| formula | space group | system | method | mean nearest-neighbour distance [Å] | minimum first-shell distance around O [Å] | longest O–neighbour distance in the first coordination sphere [Å] |
|---|---|---|---|---|---|---|
| Br1 Lu1 Mo1 O4 | P-1, no. 2 | +1.6% uniaxial strain along [001], other dimensions held | HSE06 hybrid DFT | 1.981 | 1.739 | 1.813 |